## PbPdPt2O6 (Cmmm, no. 65)
PBEsol results
elastic-constant Debye temperature TD: 327.9 K

## cobalt (R-3m, no. 166)
LDA results
total magnetic moment per atom: 1.52 μB per atom
expt.: Co (phase not stated): saturation moment per atom = 1.72 μB (saturation moment)